DFT results

Calculations on K2BaAu4 [Pmma] with r²SCAN yield a volume of 30.5 Å³ per atom.